| crystal | case | functional | remark | result |
|---|---|---|---|---|
| monoclinic HfO2(-111) hydroxylated to 2.3 bridged and 2.3 terminal OH groups/nm² | Cl atom (in Cl3Si; bonded to Si) of the adsorbed product of the step O-H* + SiCl4 → O-SiCl3* + HCl, at a coverage of 0.76/nm² | HSE06 ΔSCF on r2SCAN+rVV10 geometries | not checked against measurements; the product may have lower forms | Cl 2p3/2 core-electron binding energy shift (ΔCEBE) relative to Cl bound to Si in an isolated SiCl4 molecule -3.27 eV |
| clean RuAl(110) surface | Cl atom (bonded to Al and 2 Ru of the surface) of reacted AlCl3 (split into AlCl2 (on Ru) and Cl (on Al and Ru)), at a coverage of 1.00/nm² | RPBE ΔSCF on r2SCAN+rVV10 geometries | not checked against measurements; other products may be lower | Cl 2p3/2 core-electron binding energy shift (ΔCEBE) relative to Cl bound to Al in an isolated AlCl3 molecule once the adsorbate-free substrate's work function is added -2.87 eV |
| clean Rh(111) | Cl atom (in AlCl2; bonded to Al, and to Rh of the surface) of the adsorbed product of the step AlCl3 → AlCl2* + Cl*, at a coverage of 1.01/nm² | r2SCAN ΔSCF on r2SCAN+rVV10 geometries | not checked against measurements; the product may have lower forms | Cl 2p3/2 core-electron binding energy shift (ΔCEBE) relative to Cl bound to Al in an isolated AlCl3 molecule once the adsorbate-free substrate's work function is added -2.86 eV; Cl 2p3/2 CLS in the initial-state approximation, relative to Cl bonded to Al in gas-phase AlCl3, after addition of the adsorbate-free slab's work function 0.24 eV; core-hole screening part of the Cl 2p3/2 CLS relative to Cl bonded to Al in an isolated AlCl3 molecule, with the pre-adsorption surface work function added to the binding energy -3.10 eV |
| β-Si3N4(0001) slab terminated by 6.0 NH2 and 6.0 NH per square nanometer of surface | Cl atom (in AlCl2H5HfN3; bonded to Al; accepting 2 H bonds from N) of the adsorbed product of the step Hf-N-H* + AlCl3 → Hf-N-AlCl2* + HCl (earlier: HfCl4 binds at N-H and loses Cl as HCl, then NH3 replaces the grafted group's Cl with NH2, releasing HCl (three times)), at a coverage of 0.67/nm² | PBEsol ΔSCF on r2SCAN+rVV10 geometries | not checked against measurements; the product may have lower forms | Cl 2p3/2 core-electron binding energy shift (ΔCEBE) relative to Cl bound to Al in an isolated AlCl3 molecule -3.73 eV |
| bare alpha-Al2O3 (0001) | Cl atom (bonded to Zr, and to Al of the surface; Cl-Zr 2.62 Å, Cl-surface Al 2.27 Å; one of 2 alike) of intact adsorbed ZrCl4, at a coverage of 0.73/nm² | HSE06 ΔSCF on r2SCAN+rVV10 geometries | not checked against measurements | Cl 2p3/2 core-electron binding energy shift (ΔCEBE) relative to Cl bound to Zr in an isolated ZrCl4 molecule -1.42 eV |
| clean C54-TiSi2(001) | Cl atom (bonded to Ti of the surface) of reacted TiCl4 (split into Cl3Ti (on Si and Ti) and Cl (on Ti)), at a coverage of 0.64/nm² | r2SCAN ΔSCF on r2SCAN+rVV10 geometries | not checked against measurements; the thin slab distorts; the surface is metastable, as it has a lower form; other products may be lower | Cl 2p3/2 core-electron binding energy shift (ΔCEBE) relative to Cl bound to Ti in an isolated TiCl4 molecule once the adsorbate-free substrate's work function is added -4.19 eV; Cl 2p3/2 CLS in the initial-state approximation, relative to Cl bonded to Ti in gas-phase TiCl4, after addition of the adsorbate-free slab's work function -1.92 eV; core-hole screening part of the Cl 2p3/2 CLS relative to Cl bonded to Ti in an isolated TiCl4 molecule, with the pre-adsorption surface work function added to the binding energy -2.27 eV |
| clean (-111) face of ZrO2 in the monoclinic phase | Cl atom (in Cl4Si2; bonded to Si; Cl-Si 2.03 Å; one of 2 alike) of reacted Si2Cl6 (split into Cl4Si2 (on O and Zr) and 2 × Cl (on Zr)), at a coverage of 0.75/nm² | HSE06 ΔSCF on r2SCAN+rVV10 geometries | not checked against measurements; other products may be lower | Cl 2p3/2 core-electron binding energy shift (ΔCEBE) relative to Cl bound to Si in an isolated Si2Cl6 molecule -0.99 eV |
| Ir(111), with a quarter layer of O in fcc hollows (2×2) | Cl atom (in Cl3Si; bonded to Si, and to Ir of the surface) of reacted Si2Cl6 (split into Cl2Si (on Ir and O), Cl3OSi (with O from the slab, on Ir) and Cl (on Ir)), coverage 0.98 per nm² | RPBE ΔSCF on r2SCAN+rVV10 geometries | not checked against measurements; other products may be lower | Cl 2p3/2 core-electron binding energy shift (ΔCEBE) relative to Cl bound to Si in an isolated Si2Cl6 molecule once the adsorbate-free substrate's work function is added -1.26 eV |
| clean Ru(0001) | Cl atom (in Cl2Si; bonded to Si) of reacted Si2Cl6 (split into ClSi (on Ru), 3 × Cl (on Ru) and Cl2Si (on Ru)), at a coverage of 0.99/nm² | PBEsol ΔSCF on r2SCAN+rVV10 geometries | not checked against measurements; other products may be lower | Cl 2p3/2 core-electron binding energy shift (ΔCEBE) relative to Cl bound to Si in an isolated Si2Cl6 molecule once the adsorbate-free substrate's work function is added -2.18 eV |
| F-covered Si(100)-p(2×1) with all dimers doubly occupied (one F per dimer Si) | Cl atom (bonded to Hf; one of 4 alike) of intact adsorbed HfCl4, at a coverage of 0.85/nm² | HSE06 ΔSCF on r2SCAN+rVV10 geometries | not checked against measurements; at best metastable, as a reacted form is lower | Cl 2p3/2 core-electron binding energy shift (ΔCEBE) relative to Cl bound to Hf in an isolated HfCl4 molecule -1.12 eV |
| amorphous SiO2 surface with Si-CH3 species at an areal density of 4.1 nm⁻² | Cl atom (bonded to C of the surface) of reacted Cl2 (split into CH3Cl (with CH3 from the slab, with no bond to the surface) and Cl (on Si)), at a coverage of 0.69/nm² | PBEsol ΔSCF on r2SCAN+rVV10 geometries | not checked against measurements; one small patch, and a learned potential made the glass; other products may be lower | Cl 2p3/2 CLS vs. Cl-bonded Cl in gas-phase Cl2 -2.87 eV |
| (10-10) surface of AlN with one NH2 group bound to each outermost aluminum atom and one hydrogen atom to each outermost nitrogen atom | Cl atom (no bond to the surface; accepting 5 H bonds from N) of reacted HCl (split into Cl (with no bond to the surface) and H (on N)), at a coverage of 1.08/nm² | PBEsol ΔSCF on r2SCAN+rVV10 geometries | not checked against measurements; other products may be lower | Cl 2p3/2 core-electron binding energy shift (ΔCEBE) relative to Cl bound to H in an isolated HCl molecule -5.99 eV |
| clean (010)-oriented NiSi surface (Pnma convention, b shorter than a and c) | Cl atom (bonded to Si of the surface) of reacted SiH2Cl2 (split into ClH2Si (on Ni and Si) and Cl (on Si)), at a coverage of 0.89/nm² | PBEsol ΔSCF on r2SCAN+rVV10 geometries | not checked against measurements; the thin slab distorts; the surface is metastable, as it has a lower form; other products may be lower | Cl 2p3/2 core-electron binding energy shift (ΔCEBE) relative to Cl bound to Si in an isolated SiH2Cl2 molecule once the adsorbate-free substrate's work function is added -2.94 eV |
| clean Mo(110) | Cl atom (bonded to 3 Mo of the surface) of reacted SiMe3Cl (split into C3H9Si (on Mo) and Cl (on Mo)), at a coverage of 0.89/nm² | PBEsol ΔSCF on r2SCAN+rVV10 geometries | not checked against measurements; other products may be lower | core-level Cl 2p3/2 binding-energy shift (relative to Cl bonded to Si in gaseous SiMe3Cl, after adding the adsorbate-free surface's work function) -1.09 eV |
| bare Cu(111) | Cl atom (bonded to 3 Cu of the surface) of the adsorbed product of the step HfCl4 → HfCl3* + Cl*, coverage 1.14 per nm² | RPBE ΔSCF on r2SCAN+rVV10 geometries | not checked against measurements; the product may have lower forms | Cl 2p3/2 core-electron binding energy shift (ΔCEBE) relative to Cl bound to Hf in an isolated HfCl4 molecule once the adsorbate-free substrate's work function is added -3.04 eV |
| bare amorphous InGaZnO4 | Cl atom (bonded to Cl, and to Zn of the surface) of intact adsorbed Cl2, coverage 0.86 per nm² | r2SCAN ΔSCF on r2SCAN+rVV10 geometries | not checked against measurements; one small patch, and a learned potential made the glass; partly dissociated, with a bond stretched by over 18%; at best metastable, as a reacted form is lower | Cl 2p3/2 CLS vs. Cl-bonded Cl in gas-phase Cl2 -3.33 eV; initial-state contribution to the Cl 2p3/2 core-level shift relative to Cl bonded to Cl in gas-phase Cl2 -0.73 eV; ΔBE_final-state(Cl 2p3/2) relative to Cl bonded to Cl in Cl2(g) -2.60 eV |
| TiN(111), with a full layer of O in the places of the next N, and H on one O in three | Cl atom (in ClMoO2; bonded to Mo) of the adsorbed product of the step O-H* + MoO2Cl2 → O-MoO2Cl* + HCl, coverage 1.08 per nm² | r2SCAN ΔSCF on r2SCAN+rVV10 geometries | not checked against measurements; an idealized termination; the product may have lower forms | Cl 2p3/2 core-electron binding energy shift (ΔCEBE) relative to Cl bound to Mo in an isolated MoO2Cl2 molecule once the adsorbate-free substrate's work function is added -4.04 eV; Cl 2p3/2 CLS in the initial-state approximation, relative to Cl bonded to Mo in gas-phase MoO2Cl2, after addition of the adsorbate-free slab's work function -1.48 eV; core-hole screening part of the Cl 2p3/2 CLS relative to Cl bonded to Mo in an isolated MoO2Cl2 molecule, with the pre-adsorption surface work function added to the binding energy -2.56 eV |
| (2×1)-reconstructed Si0.5Ge0.5(100) with each dimer atom capped by a single H | Cl atom (in Cl3Ge; bonded to Ge; one of 3 alike) of reacted GeCl4 (split into Cl3Ge (on Ge) and Cl (on Si)), at a coverage of 0.82/nm² | HSE06 ΔSCF on r2SCAN+rVV10 geometries | not checked against measurements; one random arrangement of the alloy; other products may be lower | Cl 2p3/2 core-electron binding energy shift (ΔCEBE) relative to Cl bound to Ge in an isolated GeCl4 molecule -2.93 eV |